At the rev-vdW-DF2 level, the reaction Ir(CH2CHCH2)* → Ir* + CH2CHCH2* on Ir(211) shows an Ir-C bond length in the transition state (breaking bond) of 3.21 Å, a ν$_{imag}$ of the transition state (magnitude, slab frozen) of 207 cm⁻¹, a Bader charge on the adsorbate in the transition state (net) of -0.24 e and a zero-point energy correction to the forward activation energy of -0.06 eV.
At the rev-vdW-DF2 level, the reaction Ir(EtCp)(cod)* → Ir(cod)* + (EtCp)* on Si-terminated IrSi(011) (axes b < a < c) (cod: 1,5-cyclooctadiene) (remark: the barrier may be far too high, as the path may not begin at the reactant's lowest pose; DFT didn't follow the whole path) shows an Ir-C bond length in the transition state (breaking bond) of 2.36 Å, a ν$_{imag}$ of the transition state (magnitude, slab frozen) of 60 cm⁻¹, a Bader charge on the adsorbate in the transition state (net) of -0.50 e and a zero-point energy correction to the forward activation energy of -0.07 eV.
According to rev-vdW-DF2, the reaction Ir(Me-amd)(CO)* → Ir(Me-amd)* + CO* on Al/Ir-terminated IrAl(110) (Me-amd: N,N'-dimethylacetamidinate) has an Ir-C bond length in the transition state (breaking bond) of 2.51 Å, a ν$_{imag}$ of the transition state (magnitude, slab frozen) of 251 cm⁻¹, a Bader charge on the adsorbate in the transition state (net) of -1.50 e and a zero-point energy correction to the forward activation energy of -0.05 eV.